An O atom (bonded to 2 Ga and 1 Zn; 3.93 Å from the defect) at an O vacancy (charge +2; the missing O was bonded to 1 Ga and 2 Zn; nearest metals Zn at 2.3 Å, Zn at 2.4 Å, Ga at 2.5 Å, Zn at 2.9 Å and Ga at 3.0 Å) in amorphous In-Ga-Zn-O (In:Ga:Zn = 1:3:6) was studied in HSE06 on r2SCAN geometries (remark: such values missed their lab check; a learned potential made the glass), where its electric quadrupole coupling constant C_Q of the O-17 nucleus equals 4.82 MHz.

A Li_{Al} center in In₃AlAs₄ (P4̄3m) (ordered alloy) was studied in r2SCAN+rVV10, where its unpaired electron number in the q = -1 state equals 1 and its unpaired electron number in the q = -2 state equals 0.0.

Within HSE06, an N atom (bonded to 4 Si at 1.82 to 2.02 Å; 4.6 Å from the defect's centre; 5.5 Å into the amorphous Si3N4 from the interface at the N face (000-1) of GaN) at an N vacancy (charge +3; 5.1 Å into the amorphous Si3N4 from the interface at the Ga face (0001) of GaN) in a stack of Si3N4 on the polar faces of GaN (remark: one small model of the interface; includes a wider rearrangement of the stack; a lower structure may be missing) is found to have a ground-state intrinsic atomic orbital (IAO) charge on the nitrogen atom of -1.05 e.

the reaction Ru(C2H5)Cp(CO)2* → Ru(C2H5)(CO)2* + (Cp)* on Ru(10-15) precovered with 8.9 O per nm² (cell cross-section 1.69 nm^2) was studied in RPBE//rev-vdW-DF2 (remark: the layer has a lower arrangement that the search missed; the layer rearranges into a higher form than its reference, and a lower one may exist; the search may have missed a lower arrangement of the layer; DFT didn't follow the whole path; it binds differently on the clean surface; the clean surface's value is doubtful), where its ETS(covered) − ETS(clean), both relative to the gas phase equals 2.99 eV.

Within r2SCAN+rVV10, one Ar atom on a free-standing hexagonal BN monolayer with one N atom and its three nearest neighbours removed and each of the 6 pore-edge atoms saturated by one H (at the maximum of the minimum-energy path through the sheet) is found to have a mean in-plane outward displacement of the nearest N atoms from the guest (pore widening) of 0.12 Å.

Within PBEsol, the band of the symmetric Ti-O stretch of OH bonded to three Ti (mixed with the symmetric Ti-O stretch of O bonded to three Ti; the lower in wavenumber of 2 such; one mode per cell) on TiN(111) with 1 ML O in the next-layer N positions and H on one third of the O (supercell cross-section 0.9 nm²) (remark: an idealized termination) is found to have a mean bond distance of the stretching bonds of 2.129 Å.

The band of the rock of CH3 bonded to N (mixed with the rock of CH3 bonded to C; the higher in wavenumber of 2 such; 2 modes per cell) at the reacting site before the step (O)2Hf(NEtMe)2* + H2O → (O)2Hf(NEtMe)(OH)* + HNEtMe (earlier: Hf(NEtMe)4 binds at O-H and loses NEtMe as HNEtMe, then the grafted group loses NEtMe as HNEtMe to another O-H) on amorphous SiO₂ with 4.1 OH/nm² (supercell cross-section 1.5 nm²) was studied in r2SCAN+rVV10 (remark: such values missed their lab check in r2SCAN+rVV10; one small patch, and a learned potential made the glass), where its ω_harm (intensity-weighted mean) equals 1236 cm⁻¹.

Within HSE06, defect complex of an oxygen vacancy and an added fluorine atom near the a-Al₂O₃/a-SiO₂ heterointerface (5.2 Å into the a-Al₂O₃ from interface 1) (remark: one site in one model; includes a wider rearrangement of the stack; not checked against measurements) is found to have a F binding energy at fixed charge state q = +1 (free-atom reference, positive = bound) of 7.61 eV.